DFT results

Calculations on the N_O–Zr_Hf complex in m-HfO₂ (net charge -1, at the O lattice position having 4 Hf atoms 2.14 to 2.25 Å away) with r2SCAN meta-GGA yield a net Bader charge of one oxygen atom located 4.7 Å from the centre of the defect of -1.30 e.